Calculated properties

1. HfZr2O6 (space group P-3m1), at 4 GPa: GLLB-SC (remark: doubtful) mean electron effective mass 1.16 electron masses
2. CdF2, sheet, +3.2% uniaxial strain along a shortest lattice vector, other dimensions held: PBEsol mean electron effective mass 0.55 electron masses
3. Cd2Zn3S5 (space group R3m), -3% (11-20) biaxial strain, out-of-plane dimension fixed: WC mean electron effective mass 0.17 electron masses
4. MgAg2SiS4 (space group Pmn21): r²SCAN+D4 mean electron effective mass 0.26 electron masses
5. GaB2PAs2 (space group P3m1): PBEsol mean electron effective mass 0.32 electron masses
6. Na6S2O8FCl (space group Fm-3m): PBEsol mean electron effective mass 0.54 electron masses
7. NaLi2F3 (space group P2/m), -0.5% biaxial strain in the (010) plane: PBE mean electron effective mass 0.73 electron masses
8. CdZnSe2 (space group P3m1): PBEsol+D3(BJ)+SOC mean electron effective mass 0.07 electron masses
9. α-Cs3Sb2Cl9 (space group P321): revPBE+D3(BJ) mean electron effective mass 0.93 electron masses
10. antifluorite Li2Te (space group Fm-3m): TASK mean electron effective mass 0.35 electron masses
11. Al3GaO6 (space group Cm): r²SCAN mean electron effective mass 0.37 electron masses
12. AgAlS2 (space group P3m1): AM05 (remark: doubtful) mean electron effective mass 0.38 electron masses
13. LiScO2 (space group P41212): r²SCAN mean electron effective mass 0.62 electron masses
14. GeSi4C5 (space group I-4m2), +2.4% uniaxial strain along [110], other dimensions held: PBEsol (remark: doubtful) mean electron effective mass 0.30 electron masses
15. Pb2SnTiO6 (space group Fm-3m), -2.25% (001) biaxial strain, out-of-plane dimension fixed: PBE mean electron effective mass 0.26 electron masses
16. Sr2HfSnO6 (space group I4/m): r²SCAN mean electron effective mass 0.40 electron masses